Computed values

[rev-vdW-DF2] β-phase Si₃N₄ (0001) surface with areal densities of 6.0 NH₂/nm² and 6.0 NH/nm², band of the symmetric N-H stretch of NH2 bonded to Hf (one mode per cell) at the reacting site before the step N-Hf(NH2)(NEtMe)2* + NH3 → N-Hf(NH2)2(NEtMe)* + HNEtMe (earlier: Hf(NEtMe)4 binds at N-H and loses NEtMe as HNEtMe, then NH3 replaces the grafted group's NEtMe with NH2, releasing HNEtMe), lateral cell size 1.5 nm² (remark: such values missed their lab check in r2SCAN+rVV10): harmonic wavenumber = 3374 cm-1
[rev-vdW-DF2] hydroxylated α-cristobalite SiO₂(101) (single silanols, 4.9 OH/nm²), band of the O-H stretch of hydrogen-bonded OH bonded to Si (one mode per cell) at the reacting site after the step O-HfCl2(OH)* + H2O → O-HfCl(OH)2* + HCl (earlier: HfCl4 binds at O-H and loses Cl as HCl, then H2O replaces the grafted group's Cl with OH, releasing HCl), lateral cell size 1.6 nm² (remark: such values missed their lab check in r2SCAN+rVV10; the product may have lower forms): harmonic wavenumber = 3234 cm-1
[r2SCAN+rVV10] bare Ru(0001) surface, gain peak (mostly the antisymmetric C-H stretch of CH3 bonded to Pt) in the infrared difference spectrum (after less before, reacting groups only, field normal to the surface, 20 cm-1 line width) of the step Pt(MeCp)Me3 → C9H15Pt* + H* (Pt(MeCp)Me3 dissociates at a C-H bond of the ring's methyl), lateral cell size 1.0 nm² (remark: such values missed their lab check in r2SCAN+rVV10; the product may have lower forms): harmonic wavenumber = 3122 cm-1
[rev-vdW-DF2] bare Ir(111) surface, band of the Ir-C stretch of CH2 bonded to C and Ir (one mode per cell) at the reacting site after the step ZnEt2 → ZnEt* + Et*, lateral cell size 1.0 nm² (remark: such values missed their lab check in r2SCAN+rVV10; the product may have lower forms): harmonic wavenumber = 464 cm-1
[rev-vdW-DF2] amorphous InGaZnO₄ with 6.9 OH/nm², band of the Ga-O stretch of OH bonded to Ga (the higher in wavenumber of 2 such; one mode per cell) at the reacting site before the step O-HfCl3* + H2O → O-HfCl2(OH)* + HCl (earlier: HfCl4 binds at O-H and loses Cl as HCl), lateral cell size 1.2 nm² (remark: such values missed their lab check in r2SCAN+rVV10; one small patch, and a learned potential made the glass; other bonds also changed, which the equation doesn't show): harmonic wavenumber = 647 cm-1
[GGA-PBEsol] hydroxylated m-HfO₂(-111) (2.3 terminal OH and 2.3 μ-OH per nm²), band of the O-H stretch of OH bonded to Hf (one mode per cell) at the reacting site before the step O-H* + ZrCl4 → O-ZrCl3* + HCl, lateral cell size 1.3 nm² (remark: such values missed their lab check in r2SCAN+rVV10): harmonic wavenumber = 3703 cm-1
[GGA-PBEsol] bare hexagonal La2O3(0001), band of the Mo-Cl stretch of Cl bonded to Mo (mixed with the La-O stretch of O bonded to La and Mo; one mode per cell) at the reacting site after the step MoO2Cl2 → MoO2Cl* + Cl*, 1.2 nm² cell (remark: such values missed their lab check in r2SCAN+rVV10; the product may have lower forms): harmonic wavenumber = 386 cm-1
[PBEsol at r2SCAN's lattice] HfZrO4 (Pc), N on O's site next to Sc on Hf's site, polar orthorhombic phase, Hf and Zr in alternate (001) planes, charge +3, at a 3-fold site of O, C1 symmetry, local vibrational mode: the highest of 2 (remark: its lab check passed, but had no case like this): harmonic wavenumber = 1105 cm-1
[r2SCAN+rVV10] bare Mo(110) surface, band of the Si-H stretch of SiH bonded to four Mo (one mode per cell) at the reacting site after the step SiH2Cl* → SiH2* + Cl* (earlier: SiH2Cl2 dissociates at its bond to Cl), lateral cell size 1.1 nm² (remark: such values missed their lab check in r2SCAN+rVV10; the product may have lower forms): harmonic wavenumber = 2178 cm-1, anharmonic wavenumber (Morse estimate) = 2098 cm-1, harmonic wavenumber with D in place of H = 1568 cm-1
[rev-vdW-DF2] OH-terminated Si(111) (one OH per surface Si atom), band of the symmetric Mo-O stretch of O bonded to Mo (one mode per cell) at the reacting site after the step O-H* + MoO2Cl2 → O-MoO2Cl* + HCl, lateral cell size 1.2 nm² (remark: an idealized termination; the product may have lower forms): harmonic wavenumber = 958 cm-1
[r2SCAN+rVV10] bare W(110) surface, band of the bend of CH bonded to two C and two W (mixed with the C-C stretch of CH bonded to two C and W; one mode per cell) at the reacting site after the step aniline → NHPh* + H* (aniline dissociates at a bond to H), lateral cell size 1.1 nm² (remark: such values missed their lab check in r2SCAN+rVV10; the product may have lower forms): harmonic wavenumber = 854 cm-1
[rev-vdW-DF2] AlN(10-10) with NH₂ and H coadsorbed one per site on all first-layer Al and N atoms respectively, band of the rock of NH2 bonded to Al (6 modes per cell) at the reacting site before the step N-H* + MoO2Cl2 → N-MoO2Cl* + HCl, lateral cell size 0.9 nm²: harmonic wavenumber (intensity-weighted mean) = 730 cm-1
[RPBE at r2SCAN's lattice] ZB gallium arsenide, As_Ga-N_As associate, charge 0, C3v symmetry, local vibrational mode: the highest of 2, 2-fold degenerate: harmonic wavenumber (64-site cell, one k-point) = 594 cm-1
[rev-vdW-DF2] bare Al(111) surface, band of the rock of CH3 bonded to N (the 2nd highest in wavenumber of 3 such; one mode per cell) at the reacting site after the step SiMe3* → SiMe2* + Me* (earlier: SiMe3(NMe2) dissociates at its bond to NMe2), lateral cell size 1.1 nm² (remark: such values missed their lab check in r2SCAN+rVV10; the product may have lower forms): harmonic wavenumber = 1129 cm-1
[PBEsol at r2SCAN's lattice] periclase (magnesium oxide), B_Mg-B_Mg associate, charge +2, Ci symmetry, local vibrational mode: the 2nd highest of 8, shared by the defect's B and B (remark: its lab check passed, but had no case like this): harmonic wavenumber = 1197 cm-1
[HSE06 at r2SCAN's lattice] alpha-quartz GeO2 (P3121), N on O's site next to P on Ge's site, charge 0, C1 symmetry, local vibrational mode: the 2nd highest of 7 (remark: its lab check passed, but had no case like this; may lie within the host's longitudinal optical band): harmonic wavenumber = 1041 cm-1
[RPBE at r2SCAN's lattice] bixbyite indium oxide, N_O-Ti_In associate, charge +2, C1 symmetry, local vibrational mode: the 2nd highest of 2 (remark: its lab check passed, but had no case like this; may lie within the host's longitudinal optical band): harmonic wavenumber = 651 cm-1
[r2SCAN meta-GGA] wurtzite GaN (P63mc), N on Ga's site, charge +3, Cs symmetry, local vibrational mode: the 5th highest of 6, mostly of atoms other than the defect's N, in a phonon gap (remark: its lab check passed, but had no case like this): harmonic wavenumber = 414 cm-1
[RPBE at r2SCAN's lattice] zincblende cadmium telluride (F-43m), P_Te-Hᵢ associate, charge 0, C3v symmetry, local vibrational mode: the 2nd highest of 4, a bend or wag of H across its bond to P, 2-fold degenerate (remark: the structure may be metastable in r2SCAN): harmonic wavenumber (64-site cell, one k-point) = 506 cm-1
[HSE06 at r2SCAN's lattice] fluorite calcium fluoride, La_Ca-Hᵢ associate, charge 0, C4v symmetry, local vibrational mode: the 2nd highest of 2, 2-fold degenerate: harmonic wavenumber = 964 cm-1
[RPBE at r2SCAN's lattice] HfSiO4 (I41/amd), N on O's site next to Si on Hf's site, charge 0, Cs symmetry, local vibrational mode: the highest of 3, mainly a stretch of Si-N, in a phonon gap (remark: its lab check passed, but had no case like this; may depend on the cell's size and k-points): harmonic wavenumber = 824 cm-1
[HSE06 at r2SCAN's lattice] zincblende indium phosphide (F-43m), N_P-O_P associate, charge +1, Cs symmetry, local vibrational mode: the highest of 6, mainly a stretch of In-N (remark: the structure may be metastable in r2SCAN): harmonic wavenumber (64-site cell, one k-point) = 499 cm-1